## hydroxylated monoclinic HfO2(-111) surface (2.3 terminal OH/nm², 2.3 bridging OH/nm²), C atom (in C3H7Cl2Si; bonded to 3 H and C) of reacted Si(nPr)Cl3 (split into C3H7Cl2Si (on Hf and O) and Cl (on Hf)), adsorbed at an areal density of 0.76/nm²
HSE06 ΔSCF on r²SCAN+rVV10 geometries results
remark: not checked against measurements; other products may be lower
core-level C 1s binding-energy shift (relative to C bonded to 3 H and C in gaseous Si(nPr)Cl3): -1.30 eV

## RuCpEt(CO)2 adsorbed on W(110), with half a layer of O in threefold hollows (2×1), coverage 0.88 per nm², intact
vdW-DF2 results
remark: not checked against measurements
adsorption energy (negative if bound): -0.01 eV

## Zr(Hf) substitutional point defect at the 180° domain wall with (010) wall plane in FE orthorhombic Pca2_1 Hf0.5Zr0.5O2, with the tetragonal pattern kept and the polar layers in register, cations ordered in planes that alternate along c, at +1% biaxial strain across the polar axis, charge 0, defect at (0, 0, 0) of the non-polar parent's cell, one defect per 53 Å² of wall
r²SCAN+rVV10 results
shortest bond of Zr (at its best place at the wall): 2.05 Å
Bader charge of Zr (at its best place at the wall): 2.69 e
shortest bond of Zr (in its preferred domain): 2.05 Å
Bader charge of Zr (in its preferred domain): 2.69 e

## e + IrO2Cl2 → Cl + IrO2Cl+ + 2e (dissociative ionization, gas phase)
ωB97M-V//ωB97X-D3(BJ) results
remark: not checked against measurements
thermochemical threshold energy at 0 K: 11.83 eV